a photodiode's simulation (drift-diffusion, with HSE06's gap and AMSET on r2SCAN's bands) gives orthorhombic Dy2Se3 (Pnma) a photodetector bandwidth of 2.92 GHz, a η × f_3dB of 2.92 GHz, a saturation photocurrent density of 228.9 A/cm² and a photodiode quantum efficiency (QE) at 355 nm of 100 %.
DFT (r2SCAN) gives hexagonal PaPt3 (P63/mmc) a modulus of rigidity (G) of 62 GPa and an elastic modulus (E) of 169 GPa.
DFT (r2SCAN) gives the β-Ag2Se(101) surface an E_vac − E_VBM of 5.43 eV.
r2SCAN+rVV10 gives the monoclinic RbSm(CO3)2(10-1) surface (C2/c) a surface energy γ of 0.60 J/m².